Calculated properties

Task: estimate the DFT-LDA result for Cu2SbBi (space group #187) (remark: doubtful: it includes the strain energy of another functional's geometry).
Answer: formation enthalpy 0.10 eV atom⁻¹

Q: What does SevenNet-0 (machine-learned potential) give for HfZrCSe (space group R3m)?
A: The formation enthalpy is -1.21 eV atom⁻¹.

Q: What does DFT-LDA give for TiNb3C2N2 (space group #187) (remark: doubtful: it includes the strain energy of another functional's geometry)?
A: The formation enthalpy is -1.17 eV atom⁻¹.

Task: estimate the PBE+D3(BJ) result for Rb2CaH2Cl2 (space group #123).
Answer: formation enthalpy -1.35 eV atom⁻¹

Q: What does PET-OMAD-S (machine-learned potential) give for Zr3C2 (space group #160)?
A: The formation enthalpy is -0.77 eV atom⁻¹.

Q: What does r2SCAN+SOC give for Ga4AsBi3 (space group #38) (remark: doubtful: it includes the strain energy of another functional's geometry)?
A: The formation enthalpy is -0.06 eV atom⁻¹.

Task: estimate the DFT (PBEsol) result for hafnium monosilicide (space group #65).
Answer: formation enthalpy -0.54 eV atom⁻¹
When HfSi (Pnma) is measured, the formation enthalpy is -142 kJ/mol (298 K).

Task: estimate the DFT (PBEsol) result for Al4PN3 (space group #215).
Answer: formation enthalpy -0.95 eV atom⁻¹

Q: What does SCAN give for MoSSe (space group #156) (remark: doubtful: it includes the strain energy of another functional's geometry)?
A: The formation enthalpy is -0.80 eV atom⁻¹.

Task: estimate the PET-OMat-S (machine-learned potential) result for PdIrSi (space group #38).
Answer: formation enthalpy -0.51 eV atom⁻¹

Task: estimate the MACE-MPA-0 (machine-learned potential) result for Si3GeN4SeO (space group P1) (P1 order with 42% unlike pairs).
Answer: formation enthalpy -1.00 eV atom⁻¹

Q: What does WC give for Sr2ScNbO6 (space group P4/mmm) (remark: doubtful: it includes the strain energy of another functional's geometry)?
A: The formation enthalpy is -3.38 eV atom⁻¹.